He + Ca system (two neutral atoms in free space), lowest electronic state found, relative to the separate atoms by scalar-relativistic MP2 (remark: not checked against measurements) → interaction energy at a separation of 0.6 Å 81.82 eV, interaction energy at a separation of 0.7 Å 53.64 eV, interaction energy at a separation of 0.8 Å 37.16 eV, interaction energy at a separation of 0.9 Å 26.34 eV, interaction energy at a separation of 1 Å 18.66 eV, interaction energy at a separation of 1.1 Å 13.11 eV
freestanding (011)-oriented Hf$_{0.5}$Zr$_{0.5}$O$_2$ thin film 8 cation layers thick, cut from the ferroelectric orthorhombic Pca2_1 phase, polar axis c, Hf and Zr in alternate planes, 1×2 cell, with 1 × (F⁻ added on the positive face and O replaced by F on the negative face) per 75 Å² cell by r2SCAN+rVV10 (remark: not checked against measurements) → mean bond length of F bound to 1 cation (at the polarization's negative face) 1.92 Å, mean Bader charge of F bound to 1 cation (at the polarization's negative face) -0.70 e, ⟨M–O⟩ bond length of 2-coordinated O at the negative polar (P⁻) termination 2.01 angstrom, mean atoms-in-molecules (AIM) charge per O atom bonded to 2 cations at the negative (P−) polar face -1.28 e, ⟨M–O⟩ bond length of 3-coordinated O at the negative polar (P⁻) termination 2.11 angstrom, mean atoms-in-molecules (AIM) charge per O atom bonded to 3 cations at the negative (P−) polar face -1.31 e
amorphous InGaZnO$_4$ cooled from the melt at 270 K/ps, In atom (bonded to 6 O; 3.76 Å from the defect) at an O vacancy holding one H (charge +1; as H on metal; the missing O was bonded to 2 In and 2 Zn; nearest metals In at 1.9 Å, In at 2.4 Å, Zn at 2.8 Å, Zn at 2.8 Å and Zn at 3.0 Å) by DFT-r2SCAN (remark: not checked against measurements; a learned potential made the glass; without the cell's charged background, about 0.2 eV higher per unit of positive charge; with the core hole its sign may differ) → initial-state In 1s core-level binding energy shift relative to the In average in the defect-free film 0.47 eV, initial-state indium 1s core-electron binding energy minus that of the same atom without the defect -0.02 eV
gas-phase dissociative electron attachment e⁻ + InEt(hmds) → In(hmds) + C2H5⁻, hmds: bis(trimethylsilyl)amido by B2GP-PLYP-D3(BJ)//ωB97X-D3(BJ) (remark: not checked against measurements) → minimum energy thermochemically required for the reaction at 0 K 0.77 eV